HSE03 run on CoO2, sheet, two layers, parallel, O over O finished: total magnetic moment per atom = 0.33 μB/atom
DFT (PBE) run on Ni₃Co₃N₂ (space group P312), 2 + 2 superlattice finished: total magnetic moment per atom = 0.32 μB/atom
r2SCAN meta-GGA run on CuNiCo (space group Imm2) finished: total magnetic moment per atom = 0.86 μB/atom
DFT (PBEsol) run on CoNiCu2 (space group P2/m), 1 + 1 superlattice finished: total magnetic moment per atom = 0.58 μB/atom